Task: estimate the HISS result for In$_2$AgSc$_3$ (110) [P4/mmm] (film thickness 4.7 Å).
Answer: density of states within about 0.2 eV of the Fermi level 0.793 states/eV per atom

Task: estimate the optB86b-vdW result for Rh$_4$Mo (110) [I4/m] (film thickness 8.5 Å).
Answer: density of states within about 0.2 eV of the Fermi level 1.287 states/eV per atom

Q: What does r2SCAN+SOC give for ReUB$_4$ (010) [Cmmm] (film thickness 4.6 Å)?
A: The density of states within about 0.2 eV of the Fermi level is 0.886 states/eV per atom.

Q: What does HSE03 give for AlCu$_2$Hf (10$\bar{1}$0) [P6$_3$/mmc] (film thickness 7.2 Å)?
A: The density of states within about 0.2 eV of the Fermi level is 0.407 states/eV per atom.